First-principles data

Compound & Space group & System & Theory & Remark & IP [eV] \\
\hline
monoclinic CdAs$_{2}$ (100) surface & No. 14 & 9.6-Å-thick slab & HSE06 & - & 4.53 \\
YHBrI & P63mc & sheet, 1 layer & r2SCAN+D3(BJ) & doubtful & 6.39 \\
tetragonal LiSrBi (100) surface & No. 129 & 4.8-Å-thick slab & PBEsol+D3 & - & 3.04 \\
monoclinic CaTl$_{2}$Br$_{4}$ (100) surface & No. 12 & 12.2-Å-thick slab & sX-LDA & - & 6.85 \\